First-principles data

InMe3 adsorbed on hydroxylated MgO(111), with 13.1 bridging OH per nm², coverage 1.09 × 10¹⁴ cm⁻², molecular state
functional: r2SCAN+rVV10
minimum In-O distance between adsorbate In and surface O: 2.28 Å
largest adsorption-induced change in In-C bond length: 0.035 Å